formula & space group & case & expt. & method & remark & calculated band gap [eV] \\
\hline
tetragonal barium aluminum niobium oxide (Ba2AlNbO6) & P4/mmm, #123 & - & - & HSE & - & 1.78 \\
Ga3PAsN & Imm2 & - & - & HSEsol & - & 0.58 \\
Hf3ZrBi2P2 & P3m1 & - & - & HSE & - & 0.00 \\
PbSiCSn & P3m1 & - & - & HSE & - & 0.00 \\
cubic hafnium niobium oxide (HfNb2O7) & Pa-3, #205 & - & - & GGA-PBEsol & - & 3.74 \\
tetragonal cadmium mercury zinc sulfide (Cd2Hg2ZnS5) & I-4m2, #119 & under biaxial strain of -0.5% in the (001) plane & - & GGA-PBEsol & - & 0.43 \\
CdLuAsS & R3m & - & - & HSE & - & 1.62 \\
orthorhombic intermetallic Ti3W & Cmcm, #63 & - & - & HSE & doubtful: it relaxed to a cell whose proportions differ from the given one's by over 8% & 0.00 \\
BaSr3O4 & Pm-3m & - & - & GGA-PBEsol & - & 2.32 \\
tetragonal zirconium titanium arsenide (ZrTiAs) & I4/mmm, #139 & - & - & HSE & - & 0.00 \\
rhombohedral SnSb2Te4 & R-3m, #166 & under biaxial strain of -1.2% in the (0001) plane & - & r²SCAN & - & 0.43 \\
rhombohedral cesium gold fluoride (CsAuF6) & R-3, #148 & - & - & r2SCAN+D3(BJ)-ATM & - & 2.94 \\
tetragonal rubidium thallium bromide (Rb4TlBr5) & I4, #79 & - & - & HSE12s & - & 4.64 \\
cubic intermetallic Ti6PtAl & Pm-3, #200 & - & - & HSE & - & 0.00 \\
hexagonal intermetallic Y3Ir2CuAl3 & P-62m, #189 & - & - & HISS & - & 0.00 \\
BaTa2O6 & P4/mmm & on the lattice of SrTa2O6 & unstrained BaTa2O6 (orthorhombic): band gap 4.1 eV & r2SCANh & - & 3.60 \\
trigonal ZrSi5C4Ge2 & P3m1, #156 & - & - & LDA & - & 0.00 \\
orthorhombic intermetallic Ag3Al & Pmm2, #25 & cell parameters taken from Ag3In & - & HSE & - & 0.00 \\
monoclinic AgInGa4Te2S2Se4 & P2, #3 & - & - & LDA & - & 0.31 \\
rhombohedral CuCNSe & R3m, #160 & - & - & GW (G₀W₀@HSE06) & - & 3.37 \\
1T-HfS2 & - & +2% [1-100] uniaxial strain & HfS2 (P-3m1): band gap 1.96 eV (n-type) & DSH & - & 1.92 \\
trigonal cesium tin lead antimonide (Cs4Sn3PbSb4) & P3m1, #156 & under biaxial strain of -0.8% in the (10-10) plane & - & r2SCAN+rVV10 & - & 0.42 \\
trigonal In4P3As & P3m1, #156 & +2.4% [0001] uniaxial strain & - & DD-RSH-CAM & - & 0.84 \\
Pb4Zn2Se3Te3 & Cm & - & - & GGA-PBEsol & - & 0.43 \\